DFT results

At the a collision-limit estimate on PBE0-D3(BJ) level, the gas-phase reaction ReCp(CO)2(thf) → ReCp(CO)(thf) + CO (thf: tetrahydrofuran) (remark: not checked against measurements) shows a maximum possible log10 k∞ at 200 °C, k∞ in s⁻¹ of -11.9, a maximum possible log10 k∞ at 300 °C, k∞ in s⁻¹ of -6.6 and a maximum possible log10 k∞ at 400 °C, k∞ in s⁻¹ of -2.9.